DFT results

| formula | space group | system | functional | remark | valence band maximum below the vacuum level [eV] |
|---|---|---|---|---|---|
| HgZnS2 | P3m1 | (11-20) surface, 5.9 Å film | HSE06@PBE | - | 6.65 |
| monoclinic ordered Sb₂S₁.₅Te₁.₅ | Cm | nanosheet, 2 layers | PBE+D3(BJ) | doubtful | 4.31 |
| rhombohedral ordered GaTe₀.₅Se₀.₅ | R3m | nanosheet, 3 layers | HSE06@PBE | doubtful | 5.70 |
| hexagonal Li3P | P63/mmc | (11-20) surface, 10.6 Å film | DFT-r2SCAN | - | 4.31 |
| (010)-oriented monoclinic SrSO₃ surface | P2₁/m | 7.9 Å film | DFT-r2SCAN | - | 5.88 |
| MgTe | P63mc | (10-10) surface, 11.8 Å film | LAK | - | 5.89 |
| LaSeBr | Pnma | (010) surface, 9.0 Å film | HSE06@PBE | - | 6.87 |
| rhombohedral CdP₂SnS₆ | R3̄ | nanosheet, 3 layers | DFT (LDA) | doubtful | 5.72 |